DFT results

Cs₅TlCl₆ in C2/m
functional: r2SCAN+rVV10 shifted to the HSE06 gap
static refractive index n(0): 1.65
electronic part of the relative permittivity (εel): 2.74
refractive index at 589 nm: 1.68
birefringence in the long-wavelength limit: 0.001
birefringence value (Δn) at λ = 589 nm: 0.001
Abbe coefficient: 36

Zr₂MnRh in Fm3̄m
functional: r2SCAN meta-GGA
interband ε2 at 3 eV: 10
interband ε2 at 5 eV: 12

Ti₃RhPdIn₃ in P6̄
functional: r2SCAN meta-GGA
Ti 3d contribution to N(EF) in states per eV per Ti atom: 1.26
Rh 4d contribution to N(EF) in states per eV per Rh atom: 0.59
Pd 4d contribution to N(EF) in states per eV per Pd atom: 0.26
In 5s contribution to N(EF) in states per eV per In atom: 0.044
In 5p contribution to N(EF) in states per eV per In atom: 0.20

Cs₃LiNp₃Se₈ in R3̄m
functional: r2SCAN+rVV10
absolute local spin moment on Np including SOC: 2.88 μB

In₂(N₂H₆)F₈·2H₂O in P1̄
functional: r2SCAN+rVV10 shifted to the HSE06 gap
real part of the refractive index at 589 nm with the electric field 37° off the b axis: 1.47
n(589 nm) at 40° from the a axis: 1.49
principal index of refraction at λ = 589 nm with vibration direction 57° from c: 1.50

Y₆GaP₂S₃ in C2/m
functional: r2SCAN meta-GGA
cell volume per atom: 22.6 Å3/atom

KV(CO3)2 in P-1
functional: r2SCAN+U shifted to the HSE06 gap
direct absorption onset at α = 1 μm⁻¹: 3.43 eV
calculated energy difference ΔE (absorption onset minus band gap): 0.21 eV
direct absorption onset at α = 10 μm⁻¹: 4.75 eV
direct optical absorption coefficient α at λ = 589 nm: 0.00 per μm
maximum theoretical PV efficiency for a 0.5-micrometer-thick absorber (direct absorption only): 0.9 %

Ba₂ZnIn in Fm3̄m
functional: r2SCAN meta-GGA
formation energy: -0.34 eV/atom

C₄H₇N₅O in P1̄
functional: r2SCAN+rVV10
average C Bader charge: 1.18 e
average H Bader charge: 0.31 e
average O Bader charge: -1.23 e
average N Bader charge: -1.13 e

antiperovskite Mn₃RhN in Pm3̄m
functional: r2SCAN meta-GGA
perceptual lightness L*: 77
a* value: 0.00
b*: 0.00
metric chroma C*ab: 0.00

La₁₁Cu₄Al₉ in Cmmm
functional: r2SCAN meta-GGA
Bader volume averaged over La sites: 24.7 Å3
Bader volume averaged over Cu sites: 21.5 Å3
Bader volume averaged over Al sites: 27.9 Å3

Hf4CuZn in P4/mmm
functional: r2SCAN meta-GGA
unscreened free-carrier plasma energy ħω_p: 3.46 eV
lowest of the three principal unscreened plasma energies: 2.60 eV
lowest plasmon energy ħω_pl: 15.59 eV
opaque-surface solar absorptance α_sol: 45 %
daylight transmission at 10 nm thickness: 22 %
energy width ΔE of the hyperbolic window: 0.00 eV